1. vacuum-separated HfO2 (111) slab containing 5 cation planes and constructed from the non-centrosymmetric orthorhombic structure (space group Pca2_1), polar axis c, at -3% biaxial strain, bare, faces named by its polarization as cut: r2SCAN+rVV10 (remark: not checked against measurements; the film left that phase as it relaxed, and what it became depends on the search; the k-mesh can miss a band edge) ionisation energy (polarization's positive face) 7.48 eV, ionisation energy (polarization's negative face) 7.49 eV, electron affinity (polarization's positive face) 2.64 eV, electron affinity (polarization's negative face) 2.65 eV, calculated band gap (counting any surface states) 4.84 eV
2. Zr single atom on pristine 1T-phase ZrS2 monolayer, free-standing: RPBE on r2SCAN+rVV10 geometries (remark: not checked against measurements) barrier to pass through the sheet from where it lands 2.16 eV